amorphous In-Ga-Zn oxide (In:Ga:Zn = 1:3:6), O atom (bonded to 2 Ga and 2 Zn; 2.96 Å from the defect) at interstitial H (charge +1; as a hydroxyl; nearest metals Zn at 2.3 Å, Zn at 2.4 Å, Zn at 2.5 Å, Ga at 2.8 Å and Zn at 2.8 Å) by HSE06 on r2SCAN geometries (remark: such values missed their lab check; a learned potential made the glass) → nuclear quadrupole coupling constant C_Q of ¹⁷O -2.55 MHz
amorphous Ga-Zn oxide (Ga:Zn = 1:5), O atom (bonded to 1 Ga and 3 Zn at 1.84 to 2.14 Å) (the lower in coupling of 2 such), defect-free, quenched sample 3 by r2SCAN with semicore states (remark: such values missed their lab check; a learned potential made the glass; the sign means little, as η is near 1) → nuclear quadrupole coupling constant C_Q of ¹⁷O -2.41 MHz
Ga-Zn-O in the amorphous phase (Ga:Zn at. ratio 1:2), O atom (bonded to 2 Ga and 2 Zn; to 1 Ga and 3 Zn without the defect; 3.72 Å from the defect) at an O vacancy (charge +2; the missing O was bonded to 1 Ga and 3 Zn; nearest metals Zn at 2.1 Å, Zn at 2.3 Å, Zn at 2.5 Å, Ga at 3.1 Å and Zn at 3.3 Å) by HSE06 on r2SCAN geometries (remark: such values missed their lab check; a learned potential made the glass; includes a lasting rearrangement of the glass) → nuclear quadrupole coupling constant C_Q of ¹⁷O -3.39 MHz
Ga-Zn-O in the amorphous phase (Ga:Zn at. ratio 5:1), O atom (bonded to 3 Ga; 3.00 Å from the defect) at an O vacancy (charge +2; the missing O was bonded to 3 Ga; nearest metals Ga at 1.5 Å, Ga at 2.0 Å, Ga at 2.8 Å, Ga at 3.0 Å and Ga at 3.4 Å) by LAK on r2SCAN geometries (remark: such values missed their lab check; a learned potential made the glass) → nuclear quadrupole coupling constant C_Q of ¹⁷O 5.84 MHz
amorphous InGaZnO4, O atom (bonded to 2 In and 1 Ga; to 2 In, 1 Ga and 1 Zn without the defect; 1.91 Å from the defect) at an O vacancy (charge +2; the missing O was bonded to 2 In and 2 Ga; nearest metals In at 2.2 Å, Ga at 2.3 Å, Ga at 2.4 Å, In at 2.7 Å and Ga at 3.3 Å) by HSE06 on r2SCAN geometries (remark: such values missed their lab check; a learned potential made the glass) → nuclear quadrupole coupling constant C_Q of ¹⁷O 4.14 MHz
amorphous In-Ga oxide (In:Ga = 1:1), O atom (bonded to 2 In and 1 Ga; 1.90 Å from the defect) at interstitial H (charge -1; as a hydroxyl; nearest metals Ga at 2.4 Å, In at 2.5 Å, In at 2.6 Å, Ga at 3.1 Å and In at 3.2 Å) by LAK on r2SCAN geometries (remark: such values missed their lab check; a learned potential made the glass; metals trap two of the electrons, and in HSE06 such forms are almost never as stable as charge +1; includes a lasting rearrangement of the glass; the sign means little, as η is near 1) → nuclear quadrupole coupling constant C_Q of ¹⁷O 3.45 MHz
amorphous In-Zn oxide (In:Zn = 1:5), O atom (bonded to 4 Zn; 3.05 Å from the defect) at an O vacancy holding one H (charge -1; as H on metal; the missing O was bonded to 1 In and 3 Zn; nearest metals Zn at 1.9 Å, Zn at 2.0 Å, Zn at 2.1 Å, In at 2.6 Å and Zn at 3.1 Å) by HSE06 on r2SCAN geometries (remark: such values missed their lab check; a learned potential made the glass; metals trap two of the electrons, and in HSE06 such forms are almost never as stable as charge +1) → nuclear quadrupole coupling constant C_Q of ¹⁷O -1.86 MHz
amorphous In-Zn oxide (In:Zn = 1:2), O atom (bonded to 1 In and 3 Zn at 1.94 to 2.36 Å), defect-free, quenched sample 5 by r2SCAN with semicore states (remark: such values missed their lab check; a learned potential made the glass) → nuclear quadrupole coupling constant C_Q of ¹⁷O 1.67 MHz
Ga-Zn-O in the amorphous phase (Ga:Zn at. ratio 1:1), O atom (bonded to 2 Ga and 1 Zn; to 2 Ga and 2 Zn without the defect; 2.19 Å from the defect) at an O vacancy (charge +2; the missing O was bonded to 2 Ga and 2 Zn; nearest metals Ga at 2.2 Å, Zn at 2.4 Å, Zn at 2.5 Å, Ga at 2.6 Å and Ga at 3.2 Å) by HSE06 on r2SCAN geometries (remark: such values missed their lab check; a learned potential made the glass) → nuclear quadrupole coupling constant C_Q of ¹⁷O 5.59 MHz
In-Ga-O in the amorphous phase (In:Ga at. ratio 1:5), O atom (bonded to 3 Ga; 2.70 Å from the defect) at an O vacancy holding one H (charge +1; as H on metal; the missing O was bonded to 3 Ga; nearest metals Ga at 1.8 Å, Ga at 1.9 Å, Ga at 2.2 Å, Ga at 3.6 Å and Ga at 3.8 Å) by LAK on r2SCAN geometries (remark: such values missed their lab check; a learned potential made the glass) → nuclear quadrupole coupling constant C_Q of ¹⁷O 5.74 MHz
amorphous oxide with a metal composition of In:Ga:Zn = 1:4:1, O atom (bonded to 1 In and 2 Ga; 3.70 Å from the defect) at interstitial H (charge -1; as H on metal; nearest metals Ga at 1.7 Å, Ga at 1.8 Å, Ga at 2.7 Å, Ga at 2.9 Å and Zn at 3.2 Å) by HSE06 on r2SCAN geometries (remark: such values missed their lab check; a learned potential made the glass; usually not the lowest form at this charge) → nuclear quadrupole coupling constant C_Q of ¹⁷O 6.13 MHz
amorphous oxide with a metal composition of In:Ga:Zn = 2:3:1, O atom (bonded to 2 In and 2 Zn; 3.26 Å from the defect) at interstitial H (charge -1; as a hydroxyl; nearest metals Zn at 2.4 Å, In at 2.5 Å, In at 2.5 Å, Ga at 2.7 Å and Ga at 2.7 Å) by HSE06 on r2SCAN geometries (remark: such values missed their lab check; a learned potential made the glass; metals trap two of the electrons, and in HSE06 such forms are almost never as stable as charge +1) → nuclear quadrupole coupling constant C_Q of ¹⁷O -2.11 MHz
amorphous oxide with a metal composition of In:Ga:Zn = 4:1:1, O atom (bonded to 3 In; to 4 In without the defect; 2.81 Å from the defect) at interstitial H (charge -1; as a hydroxyl; nearest metals Ga at 2.4 Å, In at 2.7 Å, In at 2.7 Å, In at 2.9 Å and In at 3.1 Å) by LAK on r2SCAN geometries (remark: such values missed their lab check; a learned potential made the glass; metals trap two of the electrons, and in HSE06 such forms are almost never as stable as charge +1; includes a lasting rearrangement of the glass) → nuclear quadrupole coupling constant C_Q of ¹⁷O -2.34 MHz
Ga-Zn-O in the amorphous phase (Ga:Zn at. ratio 2:1), O atom (bonded to 2 Ga and 2 Zn; 2.76 Å from the defect) at an O vacancy (charge 0; the missing O was bonded to 2 Ga and 1 Zn; nearest metals Ga at 1.4 Å, Ga at 1.6 Å, Zn at 2.4 Å, Ga at 3.1 Å and Ga at 3.3 Å) by LAK on r2SCAN geometries (remark: such values missed their lab check; a learned potential made the glass) → nuclear quadrupole coupling constant C_Q of ¹⁷O 2.24 MHz
In-Ga-O in the amorphous phase (In:Ga at. ratio 3:1), O atom (bonded to 4 In at 2.10 to 2.25 Å), pristine, quenched model 5 by r2SCAN with semicore states (remark: such values missed their lab check; a learned potential made the glass) → nuclear quadrupole coupling constant C_Q of ¹⁷O -2.23 MHz
In-Ga-O in the amorphous phase (In:Ga at. ratio 1:2), O atom (bonded to 2 In and 2 Ga; 2.48 Å from the defect) at an O vacancy holding one H (charge -1; as H on metal; the missing O was bonded to 1 In and 2 Ga; nearest metals Ga at 1.5 Å, In at 1.6 Å, Ga at 2.3 Å, Ga at 3.3 Å and In at 3.4 Å) by HSE06 on r2SCAN geometries (remark: such values missed their lab check; a learned potential made the glass; metals trap two of the electrons, and in HSE06 such forms are almost never as stable as charge +1) → nuclear quadrupole coupling constant C_Q of ¹⁷O -1.73 MHz